Simulation summary

tetragonal mercury zinc sulfide (HgZn3S4) [P-4m2, No. 115], neutral missing Hg atom, biaxial ε∥ = +1.2%, (001) plane in the ordered lattice's basis, cell size 32 atoms, μi at pure-element values by PBEsol -> defect formation enthalpy ΔHf 2.62 eV
rhombohedral Al2PAs [R3m, No. 160], neutral missing As atom, +1.2% equibiaxial strain in (0001) ∥ cubic {111}, supercell size: 52 atoms, pure elemental reservoirs by PBEsol -> defect formation enthalpy ΔHf 3.96 eV
monoclinic scandium indium aluminum nitride (Sc2InAl3N6) [Cm, No. 8], neutral missing N atom (next to 2 Al, 2 In and 2 Sc), 36-atom supercell, elemental reference states by LAK (remark: doubtful: it includes the strain energy of another functional's geometry) -> defect formation enthalpy ΔHf 3.44 eV
rhombohedral GaAl4As4Sb [R3m, No. 160], neutral antisite Ga on the Al sublattice (site 3 of 4), 40-atom supercell, elemental reference states by LDA (remark: doubtful: it includes the strain energy of another functional's geometry) -> defect formation enthalpy ΔHf 0.36 eV
BiInSe3, neutral In vacancy in a sheet, 35-atom cell, from the pure elements by PBE (remark: doubtful: it includes the strain energy of another functional's geometry) -> defect formation enthalpy ΔHf 3.98 eV
tetragonal gallium aluminum arsenide (GaAl2As3) [I-4m2, No. 119], neutral antisite Al on the Ga sublattice, 30-atom supercell, elemental reference states by MACE-MPA-0+D3(BJ) (machine-learned potential) -> defect formation enthalpy ΔHf -0.21 eV
tetragonal cesium manganese phosphide (CsMn2P2) [I4/mmm, No. 139], neutral missing Mn atom, 25-atom supercell, elemental reference states by MACE-MPA-0 (machine-learned potential) -> defect formation enthalpy ΔHf 1.81 eV
rhombohedral Sn3Ge3N8 [R3, No. 146], neutral O interstitial defect, 28-atom supercell, elemental reference states by r2SCAN (remark: doubtful: it includes the strain energy of another functional's geometry) -> defect formation enthalpy ΔHf -0.40 eV
YInAlN3 [P3m1], neutral Al vacancy, 24-atom cell, from the pure elements by PBE -> defect formation enthalpy ΔHf 6.63 eV
chalcopyrite ZnSiAs2 [I-42d], neutral Zn-on-Si antisite, under -1% of biaxial strain in the (001) plane (on the ordered crystal's own axes), 32-atom cell, from the pure elements by PBEsol -> defect formation enthalpy ΔHf 0.91 eV
wurtzite InN [P6_3mc, No. 186], neutral Cu interstitial defect, 36-atom cell, N-rich growth conditions by MACE-MPA-0 (machine-learned potential) -> defect formation enthalpy ΔHf 2.66 eV
orthorhombic tantalum oxide (Ta2O5) [Cmmm, No. 65], neutral missing O atom (site 2 of 3), 28-atom cell, Ta-rich growth conditions by vdW-DF-C09 -> defect formation enthalpy ΔHf 2.05 eV
alpha-quartz SiO2, neutral missing O atom, 27-atom cell, Si-rich growth conditions by PBE -> defect formation enthalpy ΔHf 1.11 eV
InGaAs2 [R3m], neutral As-on-In antisite (site 2 of 2), 32-atom cell, from the pure elements by PBE (remark: doubtful) -> defect formation enthalpy ΔHf 1.41 eV
NiAu [R-3m], neutral Ni-on-Au antisite, 32-atom cell, Au-rich by PBE -> defect formation enthalpy ΔHf -0.38 eV
orthorhombic RuSeTe [Pmn2_1, No. 31], neutral antisite Se on the Ru sublattice, 24-atom supercell, elemental reference states by SevenNet-l3i5 (machine-learned potential) -> defect formation enthalpy ΔHf 1.76 eV
Cd2SSe [R3m], neutral Cd vacancy (next to 3 S and 1 Se), 28-atom cell, from the pure elements by PET-OMat-S (machine-learned potential) -> defect formation enthalpy ΔHf 3.71 eV
WSeTe, neutral antisite Te on the Se sublattice in a sheet, 36-atom supercell, elemental reference states by PET-OMAD-S (machine-learned potential) -> defect formation enthalpy ΔHf 0.70 eV
trigonal calcium manganese telluride (CaMn2Te3) [P-3m1, No. 164], neutral missing Ca atom, 24-atom supercell, elemental reference states by PBE (remark: not the ground state; doubtful: it includes the strain energy of another functional's geometry) -> defect formation enthalpy ΔHf 2.41 eV
orthorhombic magnesium copper antimonide (Mg6CuSb) [Amm2, No. 38], neutral missing Cu atom, 32-atom supercell, elemental reference states by r2SCAN -> defect formation enthalpy ΔHf 0.28 eV
trigonal tantalum nitride (TaN) [P-3m1, No. 164], neutral missing N atom, 36-atom cell, N-rich growth conditions by PET-OMAD-S (machine-learned potential) -> defect formation enthalpy ΔHf 3.04 eV
In2AsSb [P-4m2], neutral In-on-Sb antisite, 32-atom cell, from the pure elements by PBE (remark: doubtful) -> defect formation enthalpy ΔHf 1.22 eV
CsCl-type LiHg [Pm-3m], neutral Li-on-Hg antisite, 32-atom cell, Hg-rich by AM05 -> defect formation enthalpy ΔHf 1.92 eV
trigonal WMo3S3Se5 [P3m1, No. 156], neutral interstitial W, 36-atom supercell, elemental reference states by r2SCAN+rVV10 (remark: doubtful: it includes the strain energy of another functional's geometry) -> defect formation enthalpy ΔHf 4.71 eV